formula & case & functional & remark & harmonic vibrational frequency of the band's lowest mode [cm^-1] & highest harmonic normal-mode frequency within the band [cm^-1] \\
\hline
amorphous SiO2 with 4.1 OH per nm² & band of the bend of OH bonded to Si (the 4th highest in wavenumber of 4 such; 4 modes per cell) at the reacting site before the step O-H* + HfCl4 → O-HfCl3* + HCl, 1.5 nm² cell & r2SCAN+rVV10 & such values missed their lab check in r2SCAN+rVV10; one small patch, and a learned potential made the glass & 846 & 920 \\
Si(110) covered with hydrogen except at the reacting site & band of the bend of SiH bonded to Ge and two Si (2 modes per cell) at the reacting site after the step Cl* + H* → HCl(g) (at two bonded surface atoms (Ge-Cl and Ge-H)), 1.3 nm² supercell & r2SCAN+rVV10 & the product may have lower forms & 609 & 642 \\